First-principles data

Task: estimate the SevenNet-l3i5 (machine-learned potential) result for LaHfPt₂Ge₂ [No. 164].
Answer: bulk modulus B 116 GPa

Q: What does PET-OMAD-S+D3(BJ) (machine-learned potential) give for CsRbNa₂S₂ [No. 99]?
A: The second-order elastic constant C44 is 10.51 GPa, the Poisson's ratio νH in the Hill approximation is 0.295, the longitudinal sound velocity vl (polycrystalline) is 3.578 km/s, the transverse elastic wave velocity in the polycrystal is 1.928 km/s and the ΘD (elastic) is 214.7 K.

Task: estimate the TPSS result for K₂PtF₄Cl₂ [No. 139] (remark: doubtful).
Answer: directionally averaged hole effective mass (harmonic mean) 2.205 mₑ

Q: What does HSE06 give for AlRh₂NiC [No. 123]?
A: The bulk modulus B is 245 GPa.

Task: estimate the TPSS result for SiGe [P-3m1] (+0.75% biaxial strain in the (0001) plane).
Answer: cell volume per atom 21.4 Å³/atom

Task: estimate the PBEsol result for Mg₂Zn₅Se₇ [No. 160] (remark: without LO-TO splitting).
Answer: highest optical phonon frequency at Γ 328 1/cm

Task: estimate the r2SCAN+D3(BJ) result for ZrSnPtS₆ [No. 156].
Answer: directionally averaged hole effective mass (harmonic mean) 1.396 mₑ

Q: What does MACE-MPA-0 (machine-learned potential) give for AuInTe2 [R3m] (remark: without LO-TO splitting)?
A: The highest optical phonon frequency at Γ is 168 1/cm.

Q: What does GFN1-xTB (tight binding) give for Si₇Ge₉ [No. 156]?
A: The lowest Γ-point phonon frequency excluding acoustic modes (imaginary reported as negative) is 30.72 1/cm.

Task: estimate the optB86b-vdW result for HgSnAs2 [I-42d].
Answer: computed E_gap 0.00 eV

Task: estimate the PET-OMat-S (machine-learned potential) result for GaWCN [No. 156].
Answer: second-order elastic constant C44 34.51 GPa, Poisson's ratio νH in the Hill approximation 0.362, longitudinal sound velocity vl (polycrystalline) 5.247 km/s, transverse elastic wave velocity in the polycrystal 2.438 km/s and ΘD (elastic) 352.6 K

Q: What does r2SCAN give for VMn₂Al [No. 225] (remark: doubtful)?
A: The cell volume per atom is 13.9 Å³/atom.

Q: What does MACE-MPA-0 (machine-learned potential) give for BaSrMgAs₂ [No. 36]?
A: The VRH shear modulus G is 21.84 GPa, the polycrystalline Young's modulus (Hill) is 54.58 GPa, the Poisson's ratio νH in the Hill approximation is 0.250, the longitudinal sound velocity vl (polycrystalline) is 3.894 km/s, the transverse elastic wave velocity in the polycrystal is 2.250 km/s and the ΘD (elastic) is 237.4 K.

Q: What does PBEsol give for Cd₂HgMgSSe₃ [No. 6]?
A: The cell volume per atom is 26.9 Å³/atom.

Q: What does MACE-MPA-0 (machine-learned potential) give for Cu2CdGeS2Te2 [C2]?
A: The cell volume per atom is 24.8 Å³/atom.

Task: estimate the SCAN result for Mg₂Bi₃As [No. 5] (remark: doubtful: the gap is so narrow that the bands may be inverted).
Answer: directionally averaged hole effective mass (harmonic mean) 0.120 mₑ